DFT results

According to B3LYP-D4/C-PCM, the first transition state in the aqueous cleavage of the Si-O bond of Si(OH)2F-OH by F⁻ with NH4⁺ (3 further explicit waters, etchant at 1 mol/L, its parts already together, associative path; at this point: Si-F forms) has a r(Si–O_leaving) of 1.626 angstrom, an abs(ν_imag) of 124 cm-1, a length of the forming Si–F bond of 2.333 angstrom and a forming bond–leaving group bond angle of 86 degrees.
According to B3LYP-D4/C-PCM, the first transition state in the aqueous cleavage of the Si-O bond of SiF3-OGa(OH)2(H2O) (a cluster model of a silicate of Ga) by water (helped by H3PO4) (3 further explicit waters, etchant at 1 mol/L, associative path; at this point: Si-O forms) has a r(Si–O_leaving) of 1.590 angstrom, an abs(ν_imag) of 140 cm-1, a length of the forming Si–O bond of 2.278 angstrom and a forming bond–leaving group bond angle of 88 degrees.
At the B3LYP-D4/C-PCM level, the first transition state in the aqueous cleavage of the Si-O bond of Si(OH)2F-OSiH3 (a cluster model of SiO2) by HF2⁻ (1 further explicit water, etchant at 1 mol/L, associative path; at this point: Si-F forms) shows a r(Si–O_leaving) of 1.638 angstrom, an abs(ν_imag) of 148 cm-1, a length of the forming Si–F bond of 2.168 angstrom and a forming bond–leaving group bond angle of 83 degrees.
At the B3LYP-D4/C-PCM level, TS3 of the acid hydrolysis of the Si-O bond in Si(OSiH₃)F₂-OSiH₃ (a SiO₂ cluster model) with H₃O⁺ in water (4 further explicit waters, etchant at 1 mol/L, associative path; at this point: Si-O breaks) shows a r(Si–O_leaving) of 2.262 angstrom and an abs(ν_imag) of 158 cm-1.
At the B3LYP-D4/C-PCM level, the reaction intermediate for cleavage of the Si–O bond in Si(OH)F₂-OSiH₃ (SiO₂ cluster model) by HF in aqueous solution (4 further explicit waters, etchant at 1 mol/L, associative path; at this point: adduct) shows a r(Si–O_leaving) of 1.670 angstrom.
At the B3LYP-D4/C-PCM level, the Si(OSiH₃)₃-OH cluster model of SiO₂ at the second transition state of H₂SO₄-mediated Si–O bond hydrolysis in water (3 further explicit waters, etchant at 1 mol/L, its parts already together, associative path; at this point: Si-O breaks and H transfer) shows a r(Si–O_leaving) of 2.273 angstrom and an abs(ν_imag) of 130 cm-1.
At the B3LYP-D4/C-PCM level, the second intermediate in the aqueous cleavage of the Si-O bond of SiF3-OSn(OH)3 (a cluster model of a silicate of Sn) by F⁻ (3 further explicit waters, etchant at 1 mol/L, associative path; at this point: adduct) shows a r(Si–O_leaving) of 1.678 angstrom.
According to B3LYP-D4/C-PCM, the intermediate in the aqueous cleavage of the Si-O bond of Si(OH)3-OB(OH)3⁻ (a cluster model of borosilicate glass) by H2PO4⁻ (3 further explicit waters, etchant at 1 mol/L, associative path; at this point: adduct) (remark: continuum solvation is poor at so high a charge) has a r(Si–O_leaving) of 2.068 angstrom.
At the B3LYP-D4/C-PCM level, the third intermediate in the aqueous cleavage of the Si-O bond of Si(OH)F2-OH by water (helped by H3PO4) (3 further explicit waters, etchant at 1 mol/L, associative path; at this point: adduct) shows a r(Si–O_leaving) of 1.838 angstrom.
At the B3LYP-D4/C-PCM level, the first transition state in the aqueous cleavage of the Si-O bond of Si(CH3)(OH)2-OSiH3 (a cluster model of a low-k organosilicate) by acid hydrolysis with H3O⁺ (4 further explicit waters, etchant at 1 mol/L, associative path; at this point: Si-O forms and 2 H transfers) shows a r(Si–O_leaving) of 1.845 angstrom, an abs(ν_imag) of 364 cm-1, a length of the forming Si–O bond of 1.964 angstrom and a forming bond–leaving group bond angle of 175 degrees.
At the B3LYP-D4/C-PCM level, the first intermediate in the aqueous cleavage of the Si-O bond of Si-OH at a corner of the cage Si4O6, whose other corners bear H (a cluster model of SiO2) by water (helped by H3PO4) (3 further explicit waters, etchant at 1 mol/L, associative path; at this point: adduct) shows a r(Si–O_leaving) of 1.652 angstrom.
At the B3LYP-D4/C-PCM level, the intermediate in the aqueous cleavage of the Si-O bond of Si(OH)2F-OH by two HF (3 further explicit waters, etchant at 1 mol/L, its parts already together, associative path; at this point: adduct) shows a r(Si–O_leaving) of 1.854 angstrom.
At the B3LYP-D4/C-PCM level, the second intermediate in the aqueous cleavage of the Si-O bond of Si(NH2)2(OH)-OSiH3 (a cluster model of silicon oxynitride) by water (helped by NH3) (3 further explicit waters, etchant at 1 mol/L, associative path; at this point: adduct) shows a r(Si–O_leaving) of 1.670 angstrom.
At the B3LYP-D4/C-PCM level, the third transition state in the aqueous cleavage of the Si-O bond of Si(OH)3-OSi(CH3)3 (a cluster model of a silylated oxide or low-k film) by water (helped by H3PO4) (3 further explicit waters, etchant at 1 mol/L, associative path; at this point: Si-O breaks) shows a r(Si–O_leaving) of 2.316 angstrom and an abs(ν_imag) of 145 cm-1.
At the B3LYP-D4/C-PCM level, the first transition state in the aqueous cleavage of the Si-O bond of Si(OH)2-O in the ring Si(OH)2O(SiH2O) (a cluster model of strained SiO2) by water (helped by NH3) (3 further explicit waters, etchant at 1 mol/L, associative path; at this point: Si-O forms and H transfer) shows a r(Si–O_leaving) of 1.699 angstrom, an abs(ν_imag) of 88 cm-1, a length of the forming Si–O bond of 2.453 angstrom and a forming bond–leaving group bond angle of 79 degrees.
At the B3LYP-D4/C-PCM level, the second transition state in the aqueous cleavage of the Si-O bond of SiF3-OAl(OH)3⁻ (a cluster model of a silicate of Al) by water (helped by H3PO4) (3 further explicit waters, etchant at 1 mol/L, associative path; at this point: 2 H transfers) shows a r(Si–O_leaving) of 1.666 angstrom and an abs(ν_imag) of 510 cm-1.
According to B3LYP-D4/C-PCM, the second intermediate in the aqueous cleavage of the Si-O bond of Si(NH2)(OH)2-OSiH3 (a cluster model of silicon oxynitride) by OH⁻ with N(CH3)4⁺ (3 further explicit waters, etchant at 1 mol/L, its parts already together, associative path; at this point: adduct) has a r(Si–O_leaving) of 1.744 angstrom.
According to B3LYP-D4/C-PCM, the third transition state in the aqueous cleavage of the Si-O bond of Si(OH)F₂-OSiH₃ (a cluster model of SiO₂) by water (6 further explicit waters, in pure water, associative path; at this point: Si-O breaks and H transfer) has a r(Si–O_leaving) of 2.203 angstrom and an abs(ν_imag) of 149 cm-1.
At the B3LYP-D4/C-PCM level, the third transition state in the aqueous cleavage of the Si-O bond of Si(OH)3-OAs(OH)2 (a cluster model of arsenic-doped oxide) by HF with HCl (3 further explicit waters, etchant at 1 mol/L, its parts already together, associative path; at this point: H transfer) shows a r(Si–O_leaving) of 1.872 angstrom and an abs(ν_imag) of 295 cm-1.
According to B3LYP-D4/C-PCM, the first intermediate in the aqueous cleavage of the Si-O bond of Si(C(CH3)3)(OH)2-OSiH3 (a cluster model of a low-k film or a silane's monolayer) by H3PO4 (3 further explicit waters, etchant at 1 mol/L, associative path; at this point: adduct) has a r(Si–O_leaving) of 1.654 angstrom.
According to B3LYP-D4/C-PCM, the intermediate in the aqueous cleavage of the Si-O bond of Si(OSiH3)(OH)2-OH (a cluster model of SiO2) by HO2⁻ (keeping its O-O bond) (3 further explicit waters, etchant at 1 mol/L, associative path; at this point: adduct) has a r(Si–O_leaving) of 1.680 angstrom.
At the B3LYP-D4/C-PCM level, the first transition state in the aqueous cleavage of the Si-O bond of Si(OSiH3)(CH3)2-OSiH3 (a cluster model of a low-k organosilicate) by F⁻ with NH4⁺ (3 further explicit waters, etchant at 1 mol/L, its parts already together, associative path; at this point: Si-F forms) shows a r(Si–O_leaving) of 1.693 angstrom, an abs(ν_imag) of 94 cm-1, a length of the forming Si–F bond of 2.127 angstrom and a forming bond–leaving group bond angle of 81 degrees.
According to B3LYP-D4/C-PCM, the third transition state in the aqueous cleavage of the Si-O bond of Si(OH)2F-OSiH3 (a cluster model of SiO2) by H3PO4 (2 further explicit waters, etchant at 1 mol/L, associative path; at this point: Si-O breaks) has a r(Si–O_leaving) of 2.150 angstrom and an abs(ν_imag) of 72 cm-1.
According to B3LYP-D4/C-PCM, the first transition state in the aqueous cleavage of the Si-O bond of Si(NH2)2(OH)-OSiH3 (a cluster model of silicon oxynitride) by H3PO4 with H3O⁺ (3 further explicit waters, etchant at 1 mol/L, its parts already together, associative path; at this point: Si-O forms and H transfer) has a r(Si–O_leaving) of 1.610 angstrom, an abs(ν_imag) of 48 cm-1, a length of the forming Si–O bond of 2.909 angstrom and a forming bond–leaving group bond angle of 82 degrees.